DFT results

With r2SCAN on r2SCAN+rVV10 geometries, we obtain for an F atom (bonded to Hf of the surface) of reacted SiF4 (split into F3Si (on Hf and O) and F (on Hf)) on fluorinated (001)-oriented m-HfO₂ slab with 7.6 bridge-bonded F atoms per nm² (coverage = 0.95/nm2) (remark: one of several forms of this termination; the surface is metastable, as it has a lower form; other products may be lower) a ground-state QTAIM charge of F of -0.68 e, a Bader charge of F with the core hole (hole charge included) of 0.04 e and a gain in QTAIM electron population of the adsorbate due to the core hole (exaggerates the charge transfer) of 0.25.
Calculations on C on O's site next to F on O's site in α-Al2O3 [R-3c] (charge -3, atom: F with 2 Al at 1.78 to 1.89 Å and 2 O at 2.26 to 2.28 Å, part of the defect) with r²SCAN (remark: leaves out electrons in basins with no nucleus) yield a F Bader charge q (ground state) of -0.97 e.